r2SCAN meta-GGA run on ScRh3 intermetallic [P63/mmc, No. 194] finished: phonon-limited in-plane resistivity ρ_ab at 300 K = 13.63 micro-ohm cm, phonon-limited resistivity along the c axis at 300 K = 13.70 micro-ohm cm, λ = 0.326, electron mean free path at 300 K = 8.730 nm
r2SCAN meta-GGA run on CaNiGeSi2 [I4mm, No. 107] finished: phonon-limited in-plane resistivity ρ_ab at 300 K = 20.68 micro-ohm cm, phonon-limited resistivity along the c axis at 300 K = 32.32 micro-ohm cm, λ = 0.435, electron mean free path at 300 K = 7.617 nm
r2SCAN meta-GGA run on scandium aluminum silicide (ScAlSi) [I41md, No. 109] (remark: doubtful) finished: phonon-limited in-plane resistivity ρ_ab at 300 K = 35.35 micro-ohm cm, phonon-limited resistivity along the c axis at 300 K = 36.41 micro-ohm cm, λ = 0.113, electron mean free path at 300 K = 19.32 nm
r2SCAN meta-GGA run on Mg2AuAg [I-4m2] finished: phonon-limited in-plane resistivity ρ_ab at 300 K = 4.795 micro-ohm cm, phonon-limited resistivity along the c axis at 300 K = 8.845 micro-ohm cm, λ = 0.203, electron mean free path at 300 K = 26.28 nm
GGA-PBEsol run on YRu2P2 [I4/mmm] finished: phonon-limited in-plane resistivity ρ_ab at 300 K = 25.59 micro-ohm cm, phonon-limited resistivity along the c axis at 300 K = 10.97 micro-ohm cm, λ = 0.323, electron mean free path at 300 K = 9.680 nm
GGA-PBEsol run on TaCuGeSi [P4/nmm], on the lattice of HfCuGeSi finished: phonon-limited in-plane resistivity ρ_ab at 300 K = 43.56 micro-ohm cm, phonon-limited resistivity along the c axis at 300 K = 111.5 micro-ohm cm, λ = 0.233, electron mean free path at 300 K = 8.070 nm
r2SCAN meta-GGA run on Be5Sc intermetallic [P6/mmm, No. 191] finished: phonon-limited in-plane resistivity ρ_ab at 300 K = 10.55 micro-ohm cm, phonon-limited resistivity along the c axis at 300 K = 8.309 micro-ohm cm, λ = 0.314, electron mean free path at 300 K = 13.07 nm
r2SCAN meta-GGA run on CaAlNbIr2 intermetallic [I-4m2, No. 119] finished: phonon-limited in-plane resistivity ρ_ab at 300 K = 54.84 micro-ohm cm, phonon-limited resistivity along the c axis at 300 K = 45.60 micro-ohm cm, λ = 0.532, electron mean free path at 300 K = 3.240 nm